Calculated properties

Within r²SCAN+U+rVV10, Tl4VCl7 [C2/m, monoclinic] is found to have an electron effective mass along the c axis of 23 m_0. Within r²SCAN, BiPdO3 [P2_1/m, monoclinic] is found to have an electron effective mass me* along the b direction of 1.1 m_0, an electron effective mass me* at 6° from c of 5.9 m_0 and a conduction-band effective mass 6° off the bc-plane normal of 12 m_0. Within r²SCAN+rVV10, C12H14O16Zn3 [P-1] is found to have an effective electron mass at 8° to the [1−1−1] direction of 4.2 m_0, an effective electron mass at 24° to the [11−1] direction of 6.6 m_0 and an electron m* at 17° relative to the a axis of 12 m_0. Within r²SCAN+rVV10, C5H15B10IO2 [P-1, triclinic] is found to have an effective electron mass at 5° to the [110] direction of 4.2 m_0 and a conduction-band effective mass 24° off the bc-plane normal of 7.1 m_0. Cs2EuH4 [I4/mmm] was studied in r²SCAN+rVV10, where its in-plane electron effective mass m*ab equals 0.47 m_0. Within r²SCAN+rVV10, Cs2GdScS4 [P-3m1] is found to have an in-plane electron effective mass m*ab of 0.62 m_0 and an electron effective mass along the c axis of 0.77 m_0. Within r²SCAN+rVV10, LiInNpCl6 [P-31c] is found to have an in-plane electron effective mass m*ab of 23 m_0 and an electron effective mass along the c axis of 29 m_0. Ca3Co(SeO3)4 [I4_1/a, tetragonal] was studied in r²SCAN+U, where its in-plane electron effective mass m*ab equals 13 m_0 and its electron effective mass along the c axis equals 18 m_0. Within r²SCAN+rVV10, K2NiSe2 [Immm] is found to have an electron effective mass along [100] of 0.44 m_0, an electron effective mass me* along the b direction of 0.64 m_0 and an electron effective mass along the c axis of 24 m_0. RbNa2Np3S8 [Cm, monoclinic] was studied in r²SCAN+rVV10, where its electron effective mass me* along the b direction equals 2.6 m_0, its electron m* at 2° relative to the a axis equals 2.9 m_0 and its me* (2° from c*) equals 47 m_0. Within r²SCAN, tetragonal Aurivillius-phase barium bismuth titanate is found to have an in-plane electron effective mass m*ab of 0.67 m_0. Within r²SCAN+rVV10, Tl2LaPuSe4 [P2/m, monoclinic] is found to have an electron effective mass me* along the b direction of 8.6 m_0. Sr2GaSbTe5 [Cmc2_1, orthorhombic] was studied in r²SCAN+rVV10, where its electron effective mass along [100] equals 0.12 m_0, its electron effective mass along the c axis equals 0.23 m_0 and its electron effective mass me* along the b direction equals 0.42 m_0. BaSm2NiO5 [Immm, orthorhombic] was studied in r²SCAN+U, where its electron effective mass along the c axis equals 0.57 m_0, its electron effective mass me* along the b direction equals 0.91 m_0 and its electron effective mass along [100] equals 1.5 m_0. Within r²SCAN, PbUZrO6 [P-31c, trigonal] is found to have an in-plane electron effective mass m*ab of 44 m_0. Within r²SCAN, M'-type lutetium tantalate is found to have an electron effective mass me* at 27° from c of 1.4 m_0, a conduction-band effective mass 27° off the bc-plane normal of 3.1 m_0 and an electron effective mass me* along the b direction of 3.4 m_0. Within r²SCAN+rVV10, Pb2(HF2)(PF6)F2 [P-1] is found to have an effective electron mass at 15° to the [1−10] direction of 0.91 m_0, an effective electron mass at 17° to the [110] direction of 1.5 m_0 and a me* (3° from c*) of 1.7 m_0. C5H7ClN2NiO4 [Pna2_1, orthorhombic] was studied in r²SCAN+rVV10, where its electron effective mass along the c axis equals 3.0 m_0, its electron effective mass me* along the b direction equals 4.3 m_0 and its electron effective mass along [100] equals 31 m_0. Li3Tl3MgBr8 [R-3m, rhombohedral] was studied in r²SCAN+rVV10, where its in-plane electron effective mass m*ab equals 0.47 m_0 and its electron effective mass along the c axis equals 0.38 m_0. Ba3Gd4O9 [R3, rhombohedral] was studied in r²SCAN, where its in-plane electron effective mass m*ab equals 0.89 m_0 and its electron effective mass along the c axis equals 0.59 m_0. Within r²SCAN+rVV10, Cs2TiSe2S [P-1, triclinic] is found to have an electron effective mass along [100] of 4.8 m_0. Y4Ga2O9 [P2_1/c, monoclinic] was studied in r²SCAN, where its electron effective mass me* along the b direction equals 0.48 m_0, its conduction-band effective mass 21° off the bc-plane normal equals 0.51 m_0 and its effective electron mass at 6° to the [10−1] direction equals 0.52 m_0. CdF2·2H2O [C2/m, monoclinic] was studied in r²SCAN+rVV10, where its electron effective mass me* along the b direction equals 0.46 m_0, its me* (19° from c*) equals 0.50 m_0 and its electron m* at 19° relative to the a axis equals 0.53 m_0. Within r²SCAN, Na3Li2AgCl6 [C2/m] is found to have a conduction-band effective mass 9° off the bc-plane normal of 0.46 m_0, an electron effective mass me* along the b direction of 0.47 m_0 and an electron effective mass me* at 9° from c of 0.48 m_0.